When Sc6Ir3RhCu2 (space group Cm) is calculated with SevenNet-0 (machine-learned potential), the cell volume per atom is 17.1 A^3/atom.

When Sc5Ni4Zn (space group P4/mmm) is calculated with SevenNet-0 (machine-learned potential), the bulk modulus B_0 is 95 GPa.

We ran GGA-PBEsol on Ba2Cu2Cr2TeS5 (space group Pm) and found that its magnetic moment is 0.50 Bohr magnetons per atom.

When ScNi2Pt2Au (space group Imm2) is calculated with MACE-MPA-0 (machine-learned potential), the bulk modulus B_0 is 163 GPa.

We ran r²SCAN on a neutral Ti vacancy (next to 2 Al and 10 Ti) in Ti7Al (space group Fm-3m) (32-atom cell, Ti-rich) and found that its E_form is 2.22 eV.

When the (11-20) surface plane of SrPtZn (space group P-6m2) (8.6 Å thick film) is calculated with GGA-PBEsol, the WF is 3.25 eV.

We ran r2SCAN+rVV10 on substitutional manganese in trigonal Se (x_Mn = 3.7%) (remark: doubtful: the moment doesn't fit the electron count, so bands are partly filled on this k-mesh) and found that its net spin magnetisation per cell is 3.22 Bohr magnetons and its largest on-site spin moment is 3.617 Bohr magnetons.

When MgPd5Al4 (space group P4/mmm) is calculated with GGA-PBEsol, the cell volume per atom is 14.4 A^3/atom.

We ran BEEF-vdW on a neutral platinum vacancy in Fe4PtPd3 (space group Cmmm) (vs. pure elements, 32 atoms/cell) (remark: doubtful: it includes the strain energy of another functional's geometry) and found that its E_form is 2.04 eV.

When a neutral vanadium vacancy (site 3 of 3) in TiV3C2Ge2 (space group P3m1) (vs. pure elements, 32 atoms/cell) is calculated with r2SCAN+D3(BJ)-ATM, the E_form is 3.40 eV.

We ran GGA-PBEsol on PtNiCu6 (space group C2/m) and found that its formation enthalpy is -0.04 eV/atom.

When the (001) surface plane of GdScGe (space group I4/mmm) (15.5 Å thick film) is calculated with r²SCAN, the magnetic moment is 2.66 Bohr magnetons per atom.